Simulation summary

formula & symmetry & system & theory & remark & electron effective mass m* [m0] \\
\hline
CdI2-type SiS$_2$ & P-3m1 & - & r2SCAN meta-GGA & - & 0.38 \\
MgMn$_2$NbO$_6$ & P1 & - & DFT (PBEsol) & - & 2.18 \\
MnPb4S2Te3 & I4mm & - & r2SCAN meta-GGA & - & 0.38 \\
Cu$_2$InGaO$_4$ & P-6m2 & - & r2SCAN+D3(BJ)-ATM & - & 0.53 \\
C$_3$H$_4$I$_2$O$_2$ & P2$_1$/c & under an applied pressure of 1.5 GPa & r2SCAN+D3(BJ) & doubtful & 5.09 \\
AgAlS$_2$ & Pna2$_1$ & under uniaxial strain of +3% in the [001] direction, other dimensions fixed & r2SCAN+SOC & - & 0.24 \\
Cu2CdGeS3Se & Cm & - & DFT (PBEsol) & doubtful: the gap is so narrow that the bands may be inverted & 0.06 \\
CuC2N3 & Cmcm & +2.4% shear strain between [001] and [100] & r2SCAN+D3(BJ) & - & 0.37 \\
CdAl$_2$O$_4$ & Imma & - & DFT-LDA & - & 0.29 \\
C$_{11}$H$_{17}$NS$_3$ & P1 & - & r2SCAN+D4 & doubtful & 5.73 \\
HfO2 & P42/nmc & -0.8% uniaxial strain along [110] & r2SCAN meta-GGA & - & 0.92 \\
ZrMnRhGe & F-43m & - & MS2 & - & 1.97 \\
Ge$_2$Se$_5$ & C2/m & - & r2SCAN meta-GGA & - & 0.18 \\
Na$_4$SeO$_5$ & I4 & - & HSE06 hybrid DFT & - & 0.51 \\
Ag2SnSiTe4 & P1 & - & HSE06 hybrid DFT & - & 0.31 \\
Rb$_3$K$_2$LiAs$_2$ & R-3m & - & DFT (PBEsol) & - & 0.13 \\